Q: What does r2SCAN+rVV10 give for a free-standing (-111) slab of monoclinic (P21/c) Hf<sub>0.5</sub>Zr<sub>0.5</sub>O<sub>2</sub> with 6 cation layers (Hf and Zr in alternate planes, bare, doped with 1 Si for Hf per 44 Å² cell, dopants in the middle layers) (remark: not checked against measurements)?
A: The mean doping-induced bond-vector change in cation layer 1 from the surface, averaged over both faces is 0.07 Å, the mean doping-induced bond-vector change in cation layer 2 from the surface, averaged over both faces is 0.12 Å and the mean doping-induced bond-vector change in cation layer 3 from the surface, averaged over both faces is 0.28 Å.

Q: What does r2SCAN+rVV10 give for an unsupported (101) nanosheet comprising 6 cationic layers of t-Hf<sub>0.5</sub>Zr<sub>0.5</sub>O<sub>2</sub> (P42/nmc) (indexed on a 3.6 × 3.6 × 5.2 Å cell, Hf and Zr in alternate planes, bare, 2 La for Hf and 1 O vacancy per 45 Å² cell, dopants in the second cation layer) (remark: not checked against measurements; the doped film is only metastable)?
A: The average change in bond vectors upon doping, cation layer 1 counted from the surface near the dopants is 0.53 Å, the average change in bond vectors upon doping, cation layer 2 counted from the surface near the dopants is 0.42 Å, the average change in bond vectors upon doping, cation layer 3 counted from the surface near the dopants is 0.17 Å, the average change in bond vectors upon doping, cation layer 4 counted from the surface near the dopants is 0.08 Å, the average change in bond vectors upon doping, cation layer 5 counted from the surface near the dopants is 0.04 Å and the average change in bond vectors upon doping, cation layer 6 counted from the surface near the dopants is 0.03 Å.

Task: estimate the r2SCAN+rVV10 result for a free-standing (101) film of 6 cation layers cut from tetragonal (P42/nmc) HfO2 (indexed on a 3.6 × 3.6 × 5.2 Å cell, bare, doped with 1 N for O and 1 F for O per 45 Å² cell, dopants in the middle layers) (remark: not checked against measurements; the doped film is only metastable).
Answer: mean doping-induced bond-vector change in cation layer 1 from the surface, averaged over both faces 0.01 Å, mean doping-induced bond-vector change in cation layer 2 from the surface, averaged over both faces 0.04 Å and mean doping-induced bond-vector change in cation layer 3 from the surface, averaged over both faces 0.10 Å

Task: estimate the r2SCAN+rVV10 result for a free-standing (001) slab of monoclinic (P21/c) ZrO<sub>2</sub> with 6 cation layers (1 Ce_Zr in a bare 2×1 cell of 54 Å², dopants in the innermost layers) (remark: not checked against measurements).
Answer: mean doping-induced bond-vector change in cation layer 1 from the surface, averaged over both faces 0.08 Å, mean doping-induced bond-vector change in cation layer 2 from the surface, averaged over both faces 0.12 Å and mean doping-induced bond-vector change in cation layer 3 from the surface, averaged over both faces 0.14 Å